Computed values

According to r2SCAN meta-GGA, Sb replacing Se (Sb(Se)) (site 5 of 6) in a sheet of ordered PtS₀.₅Se₁.₅ (16.7% Sb) has a unit-cell edge length a of 3.639 angstrom, a unit-cell parameter b of 12.90 angstrom, a thickness between the outermost atoms of 2.999 angstrom, an average distance from the dopant site to its 3 nearest neighbors of 2.688 angstrom and a ΔA_atom/A_atom of 1.197 %.